Computed values

Formula; Symmetry; System; Method; Remark; Result; experimental value
W2MoReTe8; No. 6; ε_[100] = +0.8%, uniaxial; PBE; -; D(E) averaged from about 0.4 eV below to about 0.4 eV above EF 0.361 states/eV per atom; -
WTaAl10; No. 149; -; LDA; doubtful; D(E) averaged from about 0.4 eV below to about 0.4 eV above EF 0.280 states/eV per atom; -
MnB2; P6/mmm; -; rSCAN; -; "D(E) averaged from about 0.4 eV below to about 0.4 eV above EF 0.108 states/eV per atom; highest spin moment of any atom 2.960 Bohr magnetons"; ordered moment = 2.6 μB (for Mn, 77 K)
CrTiNbN3; No. 164; ε_[0001] = +1.2%, uniaxial; PBEsol; -; "D(E) averaged from about 0.4 eV below to about 0.4 eV above EF 0.478 states/eV per atom; electron spin polarization in an energy window around EF 4.98 %; highest spin moment of any atom 2.173 Bohr magnetons; uniaxial stress (+ tensile, − compressive) 3.204 GPa"; -
HfSiC2; No. 156; using the GeSiC2 cell parameters; PBEsol; -; D(E) averaged from about 0.4 eV below to about 0.4 eV above EF 0.389 states/eV per atom; -
NbW2MoSe8; No. 25; ε_[001] = -1%, uniaxial; LDA; doubtful: the average over energy may be far from the value at the Fermi level itself, and can even change the other way; D(E) averaged from about 0.4 eV below to about 0.4 eV above EF 0.271 states/eV per atom; -
TaWN2; Pmm2; Pmm2 order with 17% unlike pairs; r2SCAN; -; D(E) averaged from about 0.4 eV below to about 0.4 eV above EF 0.321 states/eV per atom; -
VWO5; No. 31; +2.4% equibiaxial strain in (001); LDA; -; "D(E) averaged from about 0.4 eV below to about 0.4 eV above EF 0.208 states/eV per atom; electron spin polarization in an energy window around EF 55.89 %; highest spin moment of any atom 0.767 Bohr magnetons"; -
Fe3Co3Pd2Ni4; Cm; -; PBEsol; -; "D(E) averaged from about 0.4 eV below to about 0.4 eV above EF 1.117 states/eV per atom; electron spin polarization in an energy window around EF -56.80 %; highest spin moment of any atom 2.576 Bohr magnetons"; -
MoHf2C3; P63mc; -; PBEsol; -; "D(E) averaged from about 0.4 eV below to about 0.4 eV above EF 0.656 states/eV per atom; electron spin polarization in an energy window around EF 2.83 %; highest spin moment of any atom 0.150 Bohr magnetons"; -
TaV3O8; No. 47; -; LDA; -; "D(E) averaged from about 0.4 eV below to about 0.4 eV above EF 0.569 states/eV per atom; electron spin polarization in an energy window around EF 86.88 %; highest spin moment of any atom 1.314 Bohr magnetons"; -
V2MoS6; No. 136; at 5 GPa; r2SCAN+rVV10; -; D(E) averaged from about 0.4 eV below to about 0.4 eV above EF 0.662 states/eV per atom; -
Nb2MoRu9; No. 123; at 4 GPa; PBE; -; D(E) averaged from about 0.4 eV below to about 0.4 eV above EF 1.042 states/eV per atom; -
Sb3B5N8; No. 156; -; PBE+D3(BJ); -; D(E) averaged from about 0.4 eV below to about 0.4 eV above EF 0.101 states/eV per atom; -
nickel monosilicide (NiSi); No. 123; -; WC; -; D(E) averaged from about 0.4 eV below to about 0.4 eV above EF 0.329 states/eV per atom; -
Mo3ReS8; No. 25; -; optB88-vdW; -; D(E) averaged from about 0.4 eV below to about 0.4 eV above EF 0.257 states/eV per atom; -